DFT results

## V2Ir3Ga (space group P4/mmm)
HSE06 results
calculated band gap: 0.0 eV

## TlCdFBr2 (space group P21/m), +0.5% biaxial strain parallel to (001)
LDA results
calculated band gap: 2.9 eV